DFT results

According to r2SCAN with HSE06 band edges, Ni on the Sn site (Ni_Sn) in rhombohedral barium hexafluorostannate (R-3) has an emission width at 300 K (hole capture at charge -1) of 0.77 eV.

At the HSE06 level, a pair made of a B-on-N antisite and a N vacancy (B_N–V_N) in hexagonal boron nitride (remark: B_N–v_N(-1) has rearranged away from the named sites) shows a net spin moment (charge -1) of 0 μB.

At the r2SCAN+rVV10 level, a (11-20)-oriented surface of hexagonal barium strontium arsenide (BaSrAs2) (P-62m) (terminated by 2 Ba over Ba, from the bulk band edges) shows an ionization energy of 1.80 eV.

According to r2SCAN with HSE06 band edges, N on the O site (N_O) in K2NiF4-type calcium orthogermanate (I4/mmm) (4c site (0, 0.5, 0), most favorable growth conditions for this defect) (remark: further charges may be stable) has a formation energy with Fermi level in mid gap of 2.32 eV.

At the r2SCAN with HSE06 band edges level, a Bi vacancy (Vac_Bi) in monoclinic bismuth magnesium vanadium oxide (BiMgVO5) (P21/c) (Δμ at the growth limit of lowest defect ΔH_f) (remark: further charges may be stable) shows a formation energy with Fermi level at valence band top (charge +3) of 3.10 eV, a formation energy with Fermi level at valence band top (charge +2) of 2.94 eV, a formation energy with Fermi level at valence band top (charge +1) of 3.90 eV, a formation energy with Fermi level at valence band top (charge 0) of 5.10 eV, a formation energy with Fermi level at valence band top (charge -1) of 6.66 eV and a formation energy with Fermi level at valence band top (charge -2) of 8.17 eV.

According to r2SCAN, the (100) surface of BaMg2Ti2O7 (Imm2) (ending in BaMg2Ti2O7 over BaMg2Ti2O7) has a filled surface states above valence top of 0.38 eV, an empty surface states below conduction bottom of 0.22 eV and a tensile surface stress averaged over directions of 2.6 N/m.

According to r2SCAN+rVV10 with HSE06 band edges, Se vacancy in Mg3ZnSe4 (P-43m) (remark: further charges may be stable) has a unpaired electrons (charge +2) of 0.00, a unpaired electrons (charge 0) of 0.00 and a unpaired electrons (charge -1) of 1.

At the HSE06 level, Te on Sb's site in Sb2S3 (C2/m) (site 4i at 0.13 0 0.49) shows a transition level above valence band (+1/-1) of 1.09 eV and a transition level below conduction band (+1/-1) of 0.52 eV.